DFT results

## AgCuZrS₃ (Pmma)
HSE06 hybrid DFT results
computed energy gap: 1.08 eV

## Lu₆WO₁₂ (R3̄)
HSE06 hybrid DFT results
computed energy gap: 4.34 eV

## BeGa₂O₄ (P3̄m1)
HSE06 hybrid DFT results
computed energy gap: 5.04 eV

## chalcopyrite CuAlSe2 (I-42d)
DD-r2SCANH with spin-orbit coupling results
computed energy gap: 2.48 eV
expt.: band gap = 2.72 eV (298 K, direct)

## Tl2GeCl4 (Aea2)
HSE06 hybrid DFT results
computed energy gap: 3.74 eV

## Rb₂CrSe₂ (Immm)
HSE06 hybrid DFT results
computed energy gap: 2.64 eV

## NaLi₂NbSe₄ (P1̄)
DD-r2SCANH with spin-orbit coupling results
computed energy gap: 2.34 eV

## InAlSiS4 (Fdd2)
HSE06 hybrid DFT results
computed energy gap: 2.72 eV

## NaScF₄ (Cc)
HSE06 hybrid DFT results
computed energy gap: 8.48 eV

## W₃O₆(BO₃)₂ (Cm)
HSE06 hybrid DFT results
computed energy gap: 3.78 eV

## CaAu₂O₄ (I4₁/a)
HSE06 hybrid DFT results
computed energy gap: 3.44 eV

## K₂HfO₃ (Cmcm)
r2SCAN meta-GGA results
computed energy gap: 4.17 eV

## Tl9Te7 (I4/m)
r2SCAN+rVV10 results
computed energy gap: 0.00 eV

## LuCuTe2 (P21/m)
HSE06 hybrid DFT results
computed energy gap: 1.13 eV

## Ba4AcSbTe4 (I4/mmm)
HSE06 hybrid DFT results
computed energy gap: 0.84 eV

## KSb3O4I2 (P1)
HSE06 hybrid DFT results
computed energy gap: 2.86 eV

## RbAu₃Se₂ (P3̄m1)
HSE06 with spin-orbit coupling results
computed energy gap: 2.00 eV

## OsIrB₂ (P6̄m2)
r2SCAN meta-GGA results
computed energy gap: 0.00 eV

## KZnScS₃ (Cmcm)
HSE06 hybrid DFT results
computed energy gap: 3.14 eV

## ScAlO₃ (R3c)
HSE06 hybrid DFT results
computed energy gap: 6.66 eV

## K3CuI4 (I-43m)
r2SCAN+rVV10 results
computed energy gap: 3.03 eV

## LiMgBi (F4̄3m)
r2SCAN+rVV10 results
computed energy gap: 0.00 eV
expt.: band gap = 0.4 eV (antifluorite type)

## Nd₆Ti₈O₂₅ (P1̄)
HSE06 hybrid DFT results
remark: 4f levels left out
computed energy gap: 3.90 eV

## Si2H2S (Cmcm)
HSE06 hybrid DFT results
computed energy gap: 1.93 eV